Computed values

trigonal WPt4S7Se3 in P3m1 | LDA (remark: doubtful: it includes the strain energy of another functional's geometry) | E_form: -0.5 eV atom⁻¹
rhombohedral Hg2Zn2S3Se in R3m | r2SCAN | E_form: -0.5 eV atom⁻¹
tetragonal Cu5PO4Te in P4/nmm | HSE06 | E_form: -1.0 eV atom⁻¹
tetragonal LaAuGa2Al4 in P4/mmm | TM | E_form: -0.5 eV atom⁻¹